Calculated properties

1. an O vacancy near the interface of SiO2 on GaN(1-100), 3.5 Å into the amorphous SiO2 from interface 2, at a site bonded to 2 Si: HISS (remark: one site in one model; a metastable level in HSE06; the same calculation in HSE06 missed its lab check) ε(+2/+1) − E_VBM, GaN 3.01 eV, ε(+1/0) − E_VBM, GaN 2.13 eV
2. amorphous indium gallium zinc oxide with an atomic ratio of In:Ga:Zn = 1:3:2, Zn atom (bonded to 4 O; 3.50 Å from the defect) at an O vacancy (charge +2; the missing O was bonded to 1 In, 1 Ga and 1 Zn; nearest metals Zn at 2.4 Å, In at 2.9 Å, Ga at 3.2 Å, Ga at 3.3 Å and Ga at 3.4 Å): LAK on r2SCAN geometries (remark: such values missed their lab check; a learned potential made the glass) ⁶⁷Zn quadrupole coupling constant (C_Q) -17.5 MHz
3. an isolated pair of neutral Cr and Fe atoms, lowest electronic state found, relative to the separate atoms: scalar-relativistic r2SCAN (remark: not checked against measurements) interaction energy at a separation of 0.2 Å 11441.0 eV, interaction energy at a separation of 0.25 Å 6944.9 eV, interaction energy at a separation of 0.3 Å 4443.9 eV, interaction energy at a separation of 0.35 Å 2998.5 eV, interaction energy at a separation of 0.4 Å 2119.4 eV, interaction energy at a separation of 0.45 Å 1535.5 eV
4. aqueous conversion of [Sn(C2H8N2)(H2O)2]²⁺ (seesaw, singlet, ligand bound by 2 amine N) to [Sn(C2H9N2)(OH)(H2O)2]²⁺ (seesaw, singlet, ligand bound by 1 amine N, protonated at amine N), balanced by liquid water; ligand, in any protonation state: ethylenediamine: ωB97M-V/SMD//B3LYP-D4 with 12 explicit outer waters and a learned potential's vibrations (remark: not checked against measurements; unsure by about 10 kJ/mol) ΔG° at 25 °C 2.0 kJ mol⁻¹
5. aluminum nitride, W_Al: r2SCAN with HSE06 band edges (remark: spin-orbit coupling matters here, and is left out; less sure for a partly filled d or f shell; an unsure finite-size correction; the host's gap may be too narrow) (3+/2+) charge transition level above the VBM 1.75 eV, (3+/2+) charge transition level below the CBM 3.85 eV
6. an N vacancy near the interface of Al2O3 on Al0.25Ga0.75N(0001), 6.1 Å into the Al0.25Ga0.75N from interface 2, the N face, (000-1), of Al0.25Ga0.75N against Al2O3, at a site bonded to 1 Al + 3 Ga: DFT-r2SCAN (remark: one site in one model; shallow levels aren't counted) stable defect charge at EF − EV = 0, with EV that of Al₀.₂₅Ga₀.₇₅N 3 e, stable charge state for the Fermi level at the Al₀.₂₅Ga₀.₇₅N conduction band minimum 0.00 e
7. gas-phase reaction IrF₆ + N₂H₄ → Ir(NH₂NH)F₅ + HF: r2SCAN-D4//ωB97X-D3(BJ) (remark: the same calculation in ωB97M-V missed its lab check on activation energies; strong spin-orbit coupling is left out) 298 K activation enthalpy along the spin-quartet route from the free reactants -7.5 kJ mol⁻¹
8. the gas-phase reaction MoOF4 + SiH(OSiH3)3 → MoO(Si(OSiH3)3)F3 + HF, second reactant: a molecular model of a hydride; surface modeled: silica: PBE0-D3(BJ)//ωB97X-D3(BJ) (remark: not checked against measurements) ΔrH(298 K) 80.3 kJ mol⁻¹
9. gas-phase reaction Mg(acac)2(C2H4) → Mg(acac)2 + C2H4, acac: acetylacetonato: PBE0-D3(BJ) (remark: a ligand is only loosely held) Mg-C bond length to the leaving ligand in the reactant 3.422 Å, cumulative Wiberg-Mayer bond order of the leaving ligand to the remaining fragment 0.00, Bader charge of the leaving ligand in the reactant 0.01 e, electronic dissociation energy with fragments kept at their geometries in the reactant 20 kJ mol⁻¹
10. free-standing (1̄11) slab of monoclinic (P21/c) Hf₀.₅Zr₀.₅O₂ with 5 cation layers, alternating planes of hafnium and zirconium, uptake of 3 H₂O per 44 Å² cell on each face: one-shot HSE06 on r2SCAN+rVV10 orbitals and geometries (remark: not checked against measurements; sensitive to the arrangement of H; the k-mesh can miss a band edge) E_vac − E_CBM(bulk) averaged over both faces 1.43 eV
11. N_O in amorphous In-Ga-Zn-O (In:Ga:Zn = 4:1:1), Fermi level at the conduction-band minimum, relative to ½N₂ and ½O₂: DFT-HSE06 (remark: a learned potential made the glass; not checked against measurements, and a related check on crystals missed; a single hole may be bound too weakly) σ(E_f) over sites, q = 0 0.20 eV
12. transfer of a cyclo[CCHCHCHCH] ligand from Ti(cyclo[CCHCHCHCH])Cl₃* to the Al-terminated Al₃Ti(110) surface, leaving TiCl₃*: rev-vdW-DF2 (remark: this method missed its lab check) intrinsic activation energy of the surface step, from the adsorbed reactant 0.67 eV
13. sapphire (alumina), Hᵢ-Zr_Al associate, charge 0, C3 symmetry, atom: the defect's H, with 1 Zr, 1 Al and 3 O as neighbours: DFT-r2SCAN on-site IFC along the stiffest principal axis (rest of the lattice fixed) 19.5 eV/Å², self-force constant along the middle principal axis with the rest of the lattice frozen 5.12 eV/Å², self-force constant along the softest principal axis with the rest of the lattice frozen 5.08 eV/Å², H − D isotopic difference in harmonic zero-point vibrational energy (ZPVE) 83 meV
14. regular O site near the interface between amorphous In₃GaZn₂O₈ and amorphous HfO₂ on top of it, 1.7 Å into the amorphous In3GaZn2O8 from interface 1, total charge +1, reaction: O-H → H on another O, sought towards the channel's middle: r2SCAN + transition-state theory with a kT/h prefactor (remark: one path at one site in one model; not checked against measurements) log10 of the ZPE-corrected forward rate constant in s⁻¹ at 125 °C 4.4, log10 of the ZPE-corrected forward rate constant in s⁻¹ at 400 °C 8.1
15. dissociation of adsorbed CH₂NH into adsorbed CHNH and H on the Al/Ir-terminated IrAl(110) surface: rev-vdW-DF2 (remark: this method missed its lab check) intrinsic activation energy of the surface step, from the adsorbed reactant 0.53 eV, TS energy vs. gas-phase reactant -1.13 eV
16. gallium-doped tetragonal ZrO₂ (space group P42/nmc) with Ga on 12.5% of its cation sites and compensating vacancies on 3.12% of its O sites, Zr₂₈Ga₄O₆₂ SQS supercell, one configuration, matched to the polar phase's (001) plane at 0% biaxial strain, own lowest-energy orientation: r2SCAN+rVV10 (remark: not checked against measurements; the tetragonal cell is distorted, and is tetragonal only on average) pseudocubic lattice parameter, shortest axis 5.043 Å, intermediate pseudo-cubic cell parameter 5.076 Å, longest pseudocubic lattice constant 5.262 Å
17. gas-phase reaction SiMe4 + H2O → SiMe3(OH) + CH4: ωB97M(2)//PBE0-D3(BJ) ΔH_rxn at 298 K -102.9 kJ mol⁻¹
18. loss of one H atom from adsorbed SiH₃Br to the surface, forming SiH₂Br* and H*, on Si-terminated NbSi₂(101̄2): rev-vdW-DF2 (remark: this method missed its lab check; it probably has a faster way to split; the top lies below the separated reactants or products) intrinsic activation energy of the surface step, from the adsorbed reactant -0.05 eV, TS energy vs. gas-phase reactant -1.06 eV
19. polar orthorhombic (Pca21) ZrO₂ with La on 12.5% of the cation sites and F on 6.25% of the anion sites, zero pressure, one Zr₂₈La₄O₆₀F₄ SQS: r2SCAN+rVV10 (remark: not checked against measurements) ε∞ (mean) 4.83
20. gaseous Y(SH), name: (sulfanyl)yttrium: ωB97M-V without VV10//ωB97X-D3(BJ) (remark: not checked against measurements) α_iso (static, electronic) 21.2 Å³
21. surface Pd vacancy on Pd-terminated Pd₂Si(101̄1) (Fe₂P structure), unreconstructed, termination with the lowest surface energy: DFT-PBEsol (remark: the same calculation in r2SCAN missed its lab check on pure metals' adatoms; a lower path may exist; the crystal distorts easily, so it may depend on the cell; the path runs obliquely to this direction) migration barrier along [010] 1.89 eV, total activation energy of diffusion (E_form + E_mig) in the [010] direction, stoichiometric crystal at 300 °C 2.21 eV, barrier height for migration crosswise to [010] 1.89 eV, activation energy for diffusion perpendicular to [010] (formation + migration), stoichiometric crystal at 300 °C 2.21 eV
22. gas-phase EI fragmentation HfOF + e⁻ → [HfO]⁺ + F + 2e⁻: r2SCAN-D4//ωB97X-D3(BJ) (remark: not checked against measurements) thermochemical threshold at 0 K 13.92 eV
23. dizirconium silicide (#140), silicon-on-zirconium-site plus zirconium monovacancy pair: PBEsol + transition-state theory with r2SCAN vibrations (remark: the same calculation in r2SCAN missed its lab check on diffusion in compounds; its lowest form is Si vacancy plus 2 × Si on Zr's site; a lower path may exist) log10 of the basal-plane defect diffusion coefficient in cm²/s at 300 °C -21.1
24. KCu₂Se₂ (#139), r2SCAN lattice parameters and atomic positions: PBEsol + Boltzmann transport with a constant mean free path (remark: the same calculation in r2SCAN missed its lab check; so anisotropic that a polycrystal's value can lie far from the mean) effective carrier density derived from the magnitude of the averaged Hall coefficient at 295 K 1.31 ×10²² cm⁻³, μH/λ at 295 K (mean free path λ in nm) 1.97 cm²/(V s)